Calculated properties

3C-SiC (space group F-43m) doped with 3.0×10²¹ cm⁻³ N occupying 6.25% of the C sites, periodic array of neutral dopants, at the undoped r2SCAN lattice, no spin-orbit coupling
functional: TASK on r2SCAN geometries
remark: not checked against measurements; the Fermi level is uncertain
EF relative to the CB edge: 1.021 eV

B- and P-doped silica glass with B:P:Si = 3:2:14 (simulated as Si28B6P4O75), reaction P-O + NH3 → P-NH2 + H-O of one molecule with one P-O bond, at one 1.57 Å bond picked as typical, with the attacked P bonded to 4 O, and the leaving O to 1 P and 1 Si at an angle of 138° to the bond
functional: transition-state theory on r2SCAN+rVV10
remark: not checked against measurements; the glass is a bond-switching model; other bonds change too; may be several orders of magnitude too high; the highest of 2 saddles; the H passes by way of another atom; includes the molecule's move from another atom, where it may react more easily; a higher saddle may lie on the way; no tunnelling or back reaction
intrinsic rate constant at 25 °C with the molecule in place at the bond (log10 of the value in s⁻¹): -16.0